Calculated properties

[LAK on r²SCAN geometries] Ga2O3 (amorphous), Ga atom (bonded to 5 O at 1.87 to 2.05 Å) (the lower in coupling of 2 such), defect-free, melt-quenched sample 8 (remark: such values missed their lab check; a learned potential made the glass): quadrupole coupling C_Q of ⁷¹Ga = 9.2 MHz
[LAK on r²SCAN geometries] amorphous Ga-Zn oxide (Ga:Zn = 5:1), Ga atom (bonded to 4 O; 3.27 Å from the defect) at interstitial H (charge -1; as H on metal; nearest metals Zn at 1.7 Å, Ga at 1.7 Å, Ga at 2.6 Å, Ga at 2.6 Å and Ga at 3.3 Å) (remark: such values missed their lab check; a learned potential made the glass; usually not the lowest form at this charge; the sign means little, as η is near 1): quadrupole coupling C_Q of ⁷¹Ga = -12.2 MHz
[r²SCAN with semicore states] non-crystalline In-Ga oxide of metal composition In:Ga = 1:5, Ga atom (bonded to 4 O at 1.80 to 1.90 Å), defect-free, melt-quenched sample 8 (remark: such values missed their lab check; a learned potential made the glass): quadrupole coupling C_Q of ⁷¹Ga = 19.4 MHz
[HSE06 on r²SCAN geometries] non-crystalline In–Ga–Zn oxide with [In]:[Ga]:[Zn] = 1:4:1, Ga atom (bonded to 4 O; 2.57 Å from the defect) at interstitial H (charge +1; as a hydroxyl; nearest metals Ga at 2.4 Å, Ga at 2.6 Å, In at 2.6 Å, Zn at 2.8 Å and In at 3.3 Å) (remark: such values missed their lab check; a learned potential made the glass; includes a lasting rearrangement of the glass): quadrupole coupling C_Q of ⁷¹Ga = -13.5 MHz